Calculated properties

[rev-vdW-DF2] WCrTe4 [P-6m2], -1.2% biaxial strain in the (0001) plane (remark: doubtful: the run may have ended in a false, metastable or unconverged electronic or spin state): magnetic moment = 0.32 μB/atom
[DFT-LDA] cesium nickel chloride (CsNiCl3) [P6_3/mmc]: magnetic moment = 0.40 μB/atom
[TPSS] MnCoPt2Ni4 [Pmm2]: magnetic moment = 1.14 μB/atom
[DFT (PBEsol)] manganese(II) sulfide (MnS) [R-3m], +3.6% biaxial strain parallel to (0001): magnetic moment = 0.00 μB/atom